Calculated properties

We ran r2SCAN+rVV10 on a neutral Sb atom on P's site in clean (2×4)-reconstructed (001) surface of InP with mixed dimers (2.77 nm² slab cell) and found that its mean length of the Sb atom's bonds to the host (in the top atomic layer) is 2.84 Å, its mean length of the Sb atom's bonds to the host (in the third atomic layer) is 2.85 Å, its mean length of the Sb atom's bonds to the host (in the fifth atomic layer) is 2.77 Å and its mean length of the Sb atom's bonds to the host (in the seventh atomic layer) is 2.75 Å.